formula & space group & case & functional & remark & result \\
\hline
InRuGa & Cmcm & - & DFT-PBEsol & - & formation energy -0.09 eV/atom \\
Na2HfF6 & Immm & - & r²SCANh & - & theoretical smallest direct gap 8.236 eV \\
Co4Zn3Sn & I4/mmm & in the Rh4Zn3Sn lattice & r²SCAN+rVV10 & - & theoretical band gap 0.00 eV \\
HfWB2 & Amm2 & - & PET-OMat-S (machine-learned potential) & - & shear modulus (Hill average) 187.7 GPa; Young's modulus (Hill average) 452.6 GPa; Poisson's ratio (Hill average) 0.205; longitudinal speed of sound in a polycrystal 6.048 km/s; transverse speed of sound in a polycrystal 3.682 km/s; elastic Debye temperature 536.3 K \\
HgMg2Te3 & Imm2 & - & DFT-r2SCAN & - & hole mass (harmonic mean over directions) 0.355 m_e; shear modulus (Hill average) 13.66 GPa; Young's modulus (Hill average) 36.64 GPa; Poisson's ratio (Hill average) 0.341; longitudinal speed of sound in a polycrystal 3.333 km/s \\
Lu5Se4S & I4/mmm & - & DFT (LDA) & - & density of states within about 0.2 eV of the Fermi level 0.404 states/eV per atom \\
Mo3RuCN & Imm2 & -1% [100] uniaxial strain & DFT-PBEsol & - & volume 11.7 Å³/atom \\
Au3In2 & R-3m & - & DFT-HSE06 & doubtful: it includes the strain energy of another functional's geometry & energy relative to the P-3m1 structure 127.7 meV/atom \\
In2B2As3Bi & Fmm2 & - & PET-OMat-S (machine-learned potential) & - & volume 22.8 Å³/atom \\
Mg2ZnAl & P63/mmc & - & SOGGA & doubtful & density of states within about 0.2 eV of the Fermi level 0.331 states/eV per atom \\
LaNiSb & P63/mmc & +1.2% biaxial strain in the (10-10) plane & DFT-r2SCAN & - & density of states within about 0.2 eV of the Fermi level 0.453 states/eV per atom; energy relative to the unstrained cell 2.041 meV/atom; mean in-plane stress, positive in tension 1.189 GPa \\
ilmenite-type ZnSiO3 & R-3 & - & DFT-HSE06 & - & theoretical smallest direct gap 6.108 eV \\